interstitial H in a stack of orthorhombic Hf0.5Zr0.5O2 between W(001) electrodes with 6.0 more O per nm² (0.9 Å from the outermost atomic plane of the electrode at interface 2, 7.5×10¹³ cm⁻²) was studied in LAK (remark: one site in one model; only its sign was checked against measurements), where its Δφ_bn (positive if EWF rises) equals 0.11 eV.
Within DFT-r2SCAN, N_i in an m-HfO2(001) stack with TiN(111) electrodes on both sides (1.4 Å from the outermost atomic plane of the electrode at interface 1, 6.3×10¹³ cm⁻²) (remark: one site in one model; only its sign was checked against measurements) is found to have a Δφ_bn (positive if EWF rises) of -0.03 eV.
Si on Al's site in a stack of amorphous Al2O3 between TiN(001) electrodes with 5.2 more O per nm² (2.2 Å from the electrode's outer plane at interface 1, at a site bonded to 1 N + 5 O, 8.6×10¹³ per cm²) was studied in DFT-HSE06 (remark: one site in one model; only its sign was checked against measurements), where its Δφ_bn (positive if EWF rises) equals -0.18 eV.
H substituting for O in a stack of amorphous HfO2 sandwiched between TaN(001) electrodes (d = 1.7 Å from the electrode's outermost plane, interface 1, 3 Hf + 1 Ta coordination, 8.0×10¹³ cm^-2) was studied in LAK (remark: one site in one model; only its sign was checked against measurements), where its Δφ_bn (positive if EWF rises) equals -0.17 eV.
Within DFT-r2SCAN, interstitial O in a stack of orthorhombic Hf0.5Zr0.5O2 between TiN(111) electrodes with 5.6 more O per nm² (1.5 Å from the outermost atomic plane of the electrode at interface 2, 6.3×10¹³ cm⁻²) (remark: one site in one model; the defect moves or rebonds away from this site; the oxide holds a little charge at the Fermi level; only its sign was checked against measurements) is found to have a Δφ_bn (positive if EWF rises) of 0.25 eV.
Within DFT-r2SCAN, N replacing O in amorphous Al2O3 between tungsten (110) electrodes (d = 1.4 Å from the electrode's outermost plane, interface 1, 1 Al + 3 W coordination, 8.8×10¹³ cm^-2) (remark: one site in one model; only its sign was checked against measurements) is found to have a Δφ_bn (positive if EWF rises) of 0.07 eV.
Ta substituting for Hf in a TaC(001)/monoclinic HfO2(001)/TaC(001) stack (3.3 Å from the electrode's outer plane at interface 1, in the monoclinic HfO2, at a site bonded to 1 C + 5 O, 7.5×10¹³ per cm²) was studied in DFT-PBEsol (remark: one site in one model; the defect moves or rebonds away from this site; includes another atom's leaving its site; includes a wider rearrangement of the stack; another form of the defect shifts it differently; only its sign was checked against measurements), where its Δφ_bn (positive if EWF rises) equals 0.60 eV.
Within DFT-r2SCAN, C substituting for O in a stack of amorphous HfO2 sandwiched between Ti3AlC(001) electrodes (in the interfacial atomic layer of the electrode at interface 1, 1 Al and 2 Hf nearest neighbours, areal density 7.2×10¹³ cm⁻²) (remark: one site in one model; the defect moves or rebonds away from this site; includes a wider rearrangement of the stack; another form of the defect shifts it differently; the oxide holds a little charge at the Fermi level; only its sign was checked against measurements) is found to have a Δφ_bn (positive if EWF rises) of 0.14 eV.
Within DFT-HSE06, O substituting for N in a stack of amorphous ZrO2 sandwiched between TiN(001) electrodes (electrode surface layer at interface 1, local coordination 5×Ti, areal concentration 8.6×10¹³ cm⁻²) (remark: one site in one model; the oxide holds a little charge at the Fermi level; only its sign was checked against measurements) is found to have a Δφ_bn (positive if EWF rises) of -0.07 eV.
interstitial-type H defect in an electrode/dielectric/electrode stack of Pt(111) and amorphous HfO2 (1.9 Å from the outermost atomic plane of the electrode at interface 1, 9.9×10¹³ cm⁻²) was studied in DFT-HSE06 (remark: one site in one model; run without spin; only its sign was checked against measurements), where its Δφ_bn (positive if EWF rises) equals -0.19 eV.
F substituting for O in a stack of amorphous SiO2 sandwiched between W(110) electrodes, with 1.8 nm⁻² of excess O (d = 3.0 Å from the electrode's outermost plane, interface 1, 1 Si + 2 W coordination, 8.8×10¹³ cm^-2) was studied in DFT-PBEsol (remark: one site in one model; the defect moves or rebonds away from this site; includes a wider rearrangement of the stack; only its sign was checked against measurements), where its Δφ_bn (positive if EWF rises) equals 0.18 eV.
interstitial O in a stack of monoclinic HfO2(010) between W(110) electrodes (2.5 Å inside the electrode from interface 1, 9.4×10¹³ per cm²) was studied in DFT-PBEsol (remark: one site in one model; only its sign was checked against measurements), where its Δφ_bn (positive if EWF rises) equals 0.03 eV.